Task: estimate the rev-vdW-DF2 result for epitaxial Re strained to the in-plane lattice of Pt(110) (remark: the same calculation in r2SCAN+rVV10 missed its lab check on wetting).
Answer: energy per atom to add monolayer 1 from the unstrained bulk metal (negative if it wets) 0.84 eV, energy per atom to add monolayer 2 from the unstrained bulk metal 0.00 eV, energy per atom to add monolayer 3 from the unstrained bulk metal -0.24 eV, change in surface energy from the first monolayer, against the bulk metal 1.21 J/m², binding energy per atom of the first monolayer against free atoms (positive if bound) 7.25 eV and energy per atom to bury the first monolayer under the substrate's top layer -0.97 eV

Q: What does HSE06 give for Li_Al in corundum (Al2O3) (most stable configuration of each charge state) (remark: not checked against measurements)?
A: The change in formation energy at a hydrostatic volume change of -1.5% (charge 0) is 88 meV, the change in formation energy at a hydrostatic volume change of +1.5% (charge 0) is -97 meV, the change in formation energy at -2% biaxial strain in the (001) plane (charge 0) is 264 meV, the change in formation energy at +2% biaxial strain in the (001) plane (charge 0) is -354 meV, the change in formation energy at -1% strain under uniaxial stress along [100] in the most favourable orientation (charge 0) is 11 meV and the change in formation energy at +1% strain under uniaxial stress along [100] in the most favourable orientation (charge 0) is -91 meV.

Q: What does HSE06-D3(BJ)//r2SCAN+rVV10 give for the reaction O-Ta(NMe2)4* + H → O-Ta(NMe2)3* + HNMe2 (ligand's removal by a hydrogen atom; following O-H* + Ta(NMe2)5 → O-Ta(NMe2)4* + HNMe2; the grafted Ta is bonded to one O of the surface) on hydroxylated (101) surface of α-cristobalite SiO2, 4.9 OH nm⁻², all single silanols (slab model with a 1.63 nm² lateral cell) (remark: not checked against measurements; other bonds change too)?
A: The reaction energy (from the separated reactants to the separated products) is -1.08 eV, the reaction energy (from the separated reactants to the adsorbed products, before desorption) is -1.91 eV and the desorption energy of the gaseous product is 0.83 eV.

Q: What does RPBE give for Cl substituting for W at the coincidence interface of tetragonal WSi2(110) with Si-terminated 3C-SiC(111) (Γ = 1/0.71 atoms/nm², 4:9 interface supercell, twisted by 0.2°, SiC lattice strained -1.7% and -2.5%) (remark: the same calculation in r2SCAN missed its lab check; an idealized interface, with no sites tried inside the SiC; includes a transfer of charge that parted faces wouldn't have)?
A: The Rice-Wang change in the work of separation per solute atom (negative if embrittling) (solute on the SiC fracture surface) is -4.41 eV.

Q: What does harmonic transition-state theory on r2SCAN+rVV10//rev-vdW-DF2 give for the reaction AlH3Cl* + WCl4* → WHCl4* + AlH2Cl* on W(110) (remark: the same calculation in rev-vdW-DF2 missed its lab check on barriers; only an estimate, as no saddle converged)?
A: The log10 of the forward rate constant in s⁻¹ (200 °C, per site at unit coverages) is 5.4, the log10 of the forward rate constant in s⁻¹ (300 °C, per site at unit coverages) is 6.7, the log10 of the forward rate constant in s⁻¹ (400 °C, per site at unit coverages) is 7.7 and the log10 of the backward rate constant in s⁻¹ (300 °C, per site at unit coverages) is 7.6.

Q: What does LAK ΔSCF on r2SCAN geometries give for an O atom (neighbours Ga at 1.88 Å (which has 4 O), Zn at 2.00 Å (3 O), Zn at 2.10 Å (4 O), In at 2.18 Å (5 O); 2.97 Å from the defect) at an O vacancy (charge +2; the missing O was bonded to 1 In, 1 Ga and 2 Zn; nearest metals Zn at 2.2 Å, In at 2.5 Å, Ga at 2.7 Å, Zn at 3.0 Å and In at 3.5 Å) in a-InGaZnO4 obtained at a quenching rate of 3 K ps⁻¹ (remark: not checked against measurements; a learned potential made the glass; includes a lasting rearrangement of the glass; without the cell's charged background, about 0.2 eV higher per unit of positive charge)?
A: The core-level O 1s binding-energy shift (relative to its element's mean in the defect-free film) is 0.84 eV.

Task: estimate the transition-state theory on r2SCAN+rVV10 result for MoOF4 adsorbed on bare Ru(0001) (1.01 nm² cell) (remark: the adsorbed molecule has a nearly broken bond).
Answer: Arrhenius activation energy of molecular desorption (250 °C) 2.39 eV, log10 of the prefactor of molecular desorption in s⁻¹ (250 °C) 17.6, log10 of the rate constant of molecular desorption in s⁻¹ (150 °C) -10.9, log10 of the rate constant of molecular desorption in s⁻¹ (250 °C) -5.4, log10 of the rate constant of molecular desorption in s⁻¹ (350 °C) -1.7 and log10 of the rate constant of molecular desorption in s⁻¹ (450 °C) 0.9

Q: What does DD-PBE0 on HSE06 geometries give for Ti on Hf's site next to a vacancy of O in monoclinic HfO2 (space group P21/c) (charge +1, spin 1/2, on the O site with 3 Hf at a mean 2.08 Å, about C1 symmetry, nucleus: Hf with 7 O at 2.04 to 2.24 Å, 3.43 Å from the atom with the most spin) (remark: hardly checked against measurements for such a metal; the isotropic part lacks core polarization)?
A: The isotropic ¹⁷⁷Hf hyperfine coupling a is 6.00 MHz and the axial ¹⁷⁷Hf hyperfine coupling b (A∥ = a + 2b) is 0.25 MHz.

Q: What does PBE0-D3(BJ)//ωB97X-D3(BJ) give for gaseous AlH(OH) (name: hydrido(hydroxo)aluminium) (remark: not checked against measurements)?
A: The vertical ionization energy is 8.02 eV, the adiabatic ionization energy is 7.20 eV, the vertical electron affinity is 0.71 eV, the adiabatic electron affinity is 0.98 eV and the anion vertical detachment energy is 1.35 eV.

Task: estimate the PBEsol ΔSCF on r2SCAN+rVV10 geometries result for a Hf atom (bonded to 4 F, and to 2 O of the surface) of intact adsorbed HfF4 on Si(100)-(2×1) with one OH and one H coadsorbed on each dimer in a non-alternating arrangement along the row (areal coverage of 0.85 per square nanometer) (remark: its lab check passed, but had no case like this; its calibration, in a metal, may not carry over; less sure, as electrons probably drifted into a level that the hole pulls down; less sure for a transition metal in a compound).
Answer: core-level Hf 4f7/2 binding energy (from the vacuum level of the adsorbate-free surface, calibrated to one measured line) 21.45 eV

Task: estimate the RPBE//r2SCAN+rVV10 result for the reaction H* + H* → H2(g) (recombinative desorption) at two neighbouring top atoms (Sc-H and Ga-H) on GaN(0001):H (3/4 ML H, 1.05 nm² supercell) (remark: r2SCAN+rVV10 missed its lab check on barriers).
Answer: activation barrier 0.86 eV, reverse barrier (from the adsorbed products) 0.38 eV and overall barrier (largest rise from any state to a later one, desorption included) 0.86 eV

Q: What does RPBE//rev-vdW-DF2 give for cleavage of the Al–N(CH3)2 bond in adsorbed Al(N(CH3)2)Cl2, yielding AlCl2* + N(CH3)2*, on Al/Co-terminated CoAl(110) (remark: this method puts whole depositions too far uphill)?
A: The reaction energy (each species adsorbed separately) is 0.28 eV.

Q: What does optB88-vdW//rev-vdW-DF2 give for NH on Al-terminated Al3Ti(110) (remark: the same calculation in rev-vdW-DF2 missed its lab check)?
A: The formation energy (against NH3(g) and H2(g)) is -1.20 eV.

Task: estimate the LAK on r2SCAN geometries result for a Ga atom (bonded to 4 O; 3.14 Å from the defect) at an O vacancy holding one H (charge +1; as H on metal; the missing O was bonded to 2 In and 2 Zn; nearest metals Zn at 1.8 Å, In at 2.2 Å, Zn at 2.6 Å, In at 3.1 Å and Ga at 3.1 Å) in amorphous In-Ga-Zn oxide (In:Ga:Zn = 3:1:1) (remark: such values missed their lab check; a learned potential made the glass).
Answer: quadrupole coupling C_Q of ⁷¹Ga 8.9 MHz

Q: What does r²SCAN give for a Ga atom (bonded to 5 O; 3.55 Å from the defect) at an O vacancy holding one H (charge +1; as H on metal; the missing O was bonded to 1 In, 1 Ga and 1 Zn; nearest metals Ga at 1.8 Å, Zn at 1.9 Å, In at 2.2 Å, In at 3.5 Å and Ga at 3.5 Å) in amorphous indium gallium zinc oxide with an atomic ratio of In:Ga:Zn = 2:1:2 (remark: not checked against measurements; a learned potential made the glass; without the cell's charged background, about 0.2 eV higher per unit of positive charge; with the core hole its sign may differ)?
A: The initial-state Ga 1s binding-energy shift (relative to its element's mean in the defect-free film) is 0.20 eV and the initial-state Ga 1s binding-energy shift (relative to the same atom without the defect) is -0.01 eV.

Q: What does PBEsol (partly with r2SCAN force constants) + T-matrix and Boltzmann transport give for As_Ga in beta-Ga2O3 (octahedral Ga site, neutral charge state, defect concentration 1 × 10²⁰ cm⁻³, directionally averaged) (remark: the same calculation in r2SCAN missed its lab check; probably a little high, from the phonon mesh)?
A: The reduction of the lattice thermal conductivity at 300 K is 9.3 % and the added thermal resistivity at 300 K is 6.0 m K/kW.